When rhombohedral PbB2HfO6 (space group R-3) is calculated with GGA-PBEsol, the electron effective mass is 0.68 m_e. We ran GGA-PBEsol on cubic TaNb2Ru (space group F-43m) (same cell size and shape as TaV2Ru) and found that its electron-phonon coupling constant λ is 0.241 and its electrons' mean free path at 300 K is 15.74 nm. When NaLuO2 (space group P63/mmc) is calculated with r2SCAN meta-GGA, the computed band gap is 4.11 eV. We ran SOGGA on cubic BaSrIn2O6 (space group Fm-3m) and found that its formation energy is -1.78 eV/atom. We ran r2SCAN+D3(BJ)-ATM on tetragonal Sr3AlO4F (space group I4/mcm) and found that its static dielectric constant is 16.1. When rhombohedral PtFe3 (space group R-3m) is calculated with PBEsol+DMFT, the largest lasting moment of a d shell in the paramagnet is 2.363 μB and the largest instantaneous moment of a d shell is 2.683 μB. We ran r2SCAN+SOC on tetragonal Mo3In (space group P4/mmm) and found that its density of states within about 0.2 eV of the Fermi level is 0.598 states/eV per atom and its mean Fermi velocity is 3.412 10⁵ m/s. We ran r2SCAN meta-GGA on orthorhombic Ta6Te3S (space group Amm2) (uniaxial strain ε = -3% along [010]) and found that its density of states within about 0.2 eV of the Fermi level is 0.565 states/eV per atom.